First-principles data

When Ca2N2Zn (#139) is calculated with r2SCAN+rVV10, the mass density is 3.65 g/cm^3, the energy relative to the most stable decomposition products is -113 meV/atom and the cohesive energy per atom is 4.05 eV/atom.

When Sn in +0.3% strained Si(001) in the presence of Sb (Δμ = −0.39 eV) is calculated with our DFT code (r2SCAN), the surface energy per unit area is 0.705 J m⁻², the chemical potential at which the surface clears is -1.08 eV, the average surface stress f is -0.207 N/m, the margin to a phase boundary is 0.69 eV and the energy change on segregation is -0.328 eV.

We ran r²SCAN on the (111) surface of LaIr2 (Fd-3m) and found that its WF is 2.83 eV.

When GaSb doped to 10^19.3 cm⁻³ with zinc, grown at 600 °C in 10^−1 bar of hydrogen with the anion chemical potential a fraction 0.85 of the way from the anion-poor to the anion-rich limit, and subsequently annealed at 400 °C is calculated with VASP (PBEsol with hybrid band edges), the log₁₀ of the hole density in cm⁻³ is 19.30, the log10 of the solid solubility limit in atoms/cm³ is 20.36 and the μ − μ_sat is -0.498 eV.

When the (0001) facet of LiOH (anhydrous lithium hydroxide) (#164) is calculated with r2SCAN+rVV10, the valence band maximum below the vacuum level is 4.67 eV.

When the SV⁰ defect in cubic SiC with one Ge atom in a back position and isotopic abundances of 1.1% for ¹³C and 0.56% for ²⁹Si is calculated with r2SCAN broken-symmetry total energies, the E_S − E_T is 0.11 eV.

We ran r²SCAN on As2GaLaTh2 (#44) and found that its energy relative to the most stable decomposition products is 92 meV/atom and its DOS(E_F) is 0.34 per eV per atom.

We ran GGA-PBE on rock-salt LaTe (Fm-3m) and found that its mass density is 6.49 g/cm^3, its cohesive energy per atom is 4.92 eV/atom and its DOS(E_F) is 0.77 per eV per atom. Measurements on LaTe (Fm-3m) find a density of 6.68 g/cm³ (cubic, theoretical density).

We ran rev-vdW-DF2 on MgWO4 (magnesium wolframate) (#216) and found that its magnetic moment is 0.00 Bohr magnetons per atom.

We ran r²SCAN on the (11-20) surface of LaPd2In (P63/mmc) and found that its surface energy γ is 1.09 J m⁻².

We ran r²SCAN on F|Si2Ge2|H at −2.6% strain with 15×10¹² electrons per cm² and found that its energy-gap Stark shift is -128 meV.

When AcBe4CsN4 (#125) is calculated with r2SCAN+rVV10, the average volume per atom is 14.2 Å3/atom.

We ran r²SCAN on chalcopyrite cadmium silicon diarsenide (#122) and found that its electronic part of the relative permittivity at the r²SCAN level is 11.07. As measured, it has an electronic permittivity of 11.6 (in the basal plane).

When O2SbTh2 (#139) is calculated with r²SCAN, the average volume per atom is 20.7 Å3/atom.

When rock-salt radium selenide is calculated with r2SCAN+rVV10, the calculated band-gap energy is 2.53 eV.

When Cl4CuGa (#16) is calculated with r²SCAN, the mass density is 1.79 g/cm^3, the energy relative to the most stable decomposition products is 14 meV/atom and the cohesive energy per atom is 3.09 eV/atom.